Calculated properties

With r2SCAN+rVV10, we obtain for triclinic C22H14O (P-1) a Bader partial charge averaged over C sites of 0.02 e, a Bader partial charge averaged over H sites of 0.05 e and a Bader partial charge averaged over O sites of -1.17 e. Calculations on monoclinic F8 Mg1 Sc2 (C2/m) with r2SCAN meta-GGA yield an energy offset between the first and second valence bands of 0.09 eV. Calculations on monoclinic Ba3 Ga1 Pd3 (C2/m) with r2SCAN meta-GGA yield a single-crystal elastic constant C46 of 0.5 GPa. With r2SCAN meta-GGA, we obtain for rhombohedral Co8 Fe1 Zr3 (R3m) a ħω_p of 2.69 eV, a Fermi-surface rms average of vF of 2.39 ×10⁵ m/s, an interconnect figure of merit ρλ of 18.5 ×10⁻¹⁶ Ω m², a lowest free-carrier plasma energy of 2.39 eV, an ωp,max of 2.83 eV and a ρλ product along the best axis of 17.2 ×10⁻¹⁶ Ω m².